According to PBE+D3(BJ), an atomically thin sheet of BiSb3Se2Te4 (Pm) (1 layer) has an ionization potential of 5.0 eV.

At the LDA level, a (010) slab of CsInTe3 (cesium indium telluride) (P2_1/c) (13.3 Å film) shows an ionization potential of 4.4 eV.